According to HSE06, the (001) face of LaCrF6 (Fm-3m) (12.6 Å film) has a net magnetic moment μ of 0.4 Bohr magnetons per atom.
According to HSE06, Fe2PtNi4 (Cm) has a net magnetic moment μ of 1.5 Bohr magnetons per atom.
At the HSE06 level, the (11-20) face of NaMgCuF6 (P312) (10.3 Å film) (remark: doubtful: the run may have ended in a false, metastable or unconverged electronic or spin state) shows a net magnetic moment μ of 0.1 Bohr magnetons per atom.
According to HSE06, the (110) face of dicobalt diphosphate (C2/m) (10.0 Å film) has a net magnetic moment μ of 0.5 Bohr magnetons per atom.
At the PBEsol level, the (100) face of Rb4IrO4 (I4/m) (12.2 Å film) (remark: not the ground state) shows a net magnetic moment μ of 0.3 Bohr magnetons per atom.
At the MS1 level, CrPd4 (I4/m) (remark: not the ground state) shows a net magnetic moment μ of 0.7 Bohr magnetons per atom.
At the rVV10 level, an isolated sheet of NiTa2F12 (P-1) (1 layer) shows a net magnetic moment μ of 0.1 Bohr magnetons per atom.
At the HSE06 level, the (001) face of Na2IrO4 (C2/m) (5.2 Å film) shows a net magnetic moment μ of 0.1 Bohr magnetons per atom.
According to PBEsol, the (110) face of V4Fe5Ga (P4/mmm) (8.0 Å film) has a net magnetic moment μ of 0.0 Bohr magnetons per atom.
At the TASK level, the (101) face of Co2ZnAl3 (P4/mmm) (5.5 Å film) shows a net magnetic moment μ of 0.3 Bohr magnetons per atom.
At the HSE06 level, the (010) surface of Ta3Nb2Fe (Cmmm) (13.5 Å film) (remark: doubtful) shows a net magnetic moment μ of 0.3 Bohr magnetons per atom.
At the PBEsol level, Na3CrSiCO7 (P21/m) shows a net magnetic moment μ of 0.2 Bohr magnetons per atom.
At the optPBE-vdW level, V2NiPt3Si6 (Fmm2) shows a net magnetic moment μ of 0.1 Bohr magnetons per atom.
At the PBEsol+SOC level, Fe5CoPt4 (Pmmm) shows a net magnetic moment μ of 1.7 Bohr magnetons per atom.
At the r2SCAN level, a slab cut parallel to the (100) plane of RuIr2Co (about 8 Å thick ({110} on the underlying tetragonal axes), with Pt for the outermost Ru) shows a net magnetic moment μ of 0.8 Bohr magnetons per atom.
According to rVV10, Hf2VSnSe8 (P2/m) (remark: not the ground state) has a net magnetic moment μ of 0.1 Bohr magnetons per atom.
At the WC level, MnIr3 (P63/mmc) (remark: not the ground state) shows a net magnetic moment μ of 0.4 Bohr magnetons per atom.
According to AM05, the (110) face of VMnFeCo (F-43m) (4.0 Å film) (remark: doubtful) has a net magnetic moment μ of 1.2 Bohr magnetons per atom.
According to r2SCAN, the (110) surface of full-Heusler TiMn2Ge (Fm-3m) (8.2 Å film) (remark: doubtful) has a net magnetic moment μ of 1.0 Bohr magnetons per atom.
According to r2SCAN, the (100) surface of La3Fe2N3P2 (I4/mmm) (3.8 Å film) has a net magnetic moment μ of 0.5 Bohr magnetons per atom.
At the r2SCAN level, the (0001) face of Fe3Ni (R-3m) (4.8 Å film) shows a net magnetic moment μ of 2.4 Bohr magnetons per atom.
At the HSE06 level, the (11-20) face of MnCuGa (P-6m2) (10.2 Å film) shows a net magnetic moment μ of 1.3 Bohr magnetons per atom.
According to HSE06, the (100) face of NbNi8 (I4/mmm) (3.7 Å film) has a net magnetic moment μ of 0.6 Bohr magnetons per atom.
According to HSE06, Co12Ni3Pd (P-6m2) (remark: doubtful: the cells may be in different spin or electronic states, so their differences needn't come from the stated change) has a net magnetic moment μ of 1.5 Bohr magnetons per atom.
According to rVV10, TiGaO3 (R3c) has a net magnetic moment μ of 0.2 Bohr magnetons per atom.
According to r2SCAN, Yb2GdIn3 (P-3m1) (remark: 4f moments left out) has a net magnetic moment μ of 1.2 Bohr magnetons per atom.
At the BEEF-vdW level, FeCo4Ni8 (C2/m) shows a net magnetic moment μ of 1.1 Bohr magnetons per atom.
According to PBEsol, the (100) surface of Rh4Ni5 (I4/mmm) (7.7 Å film) has a net magnetic moment μ of 0.6 Bohr magnetons per atom.
According to HSE06+D3(BJ), a sheet of MnRuSe2 (P-4m2) (1 layer) (remark: doubtful) has a net magnetic moment μ of 0.4 Bohr magnetons per atom.
At the r2SCAN level, a slab cut parallel to the (001) plane of NiCu (about 12 Å thick, with Ru for the outermost Cu) shows a net magnetic moment μ of 0.6 Bohr magnetons per atom.
According to TASK, the (0001) surface of HoOF (R-3m) (6.3 Å film) has a net magnetic moment μ of 1.3 Bohr magnetons per atom.
At the PBEsol level, the (100) face of PtNi8 (I4/mmm) (3.7 Å film) (remark: doubtful) shows a net magnetic moment μ of 0.7 Bohr magnetons per atom.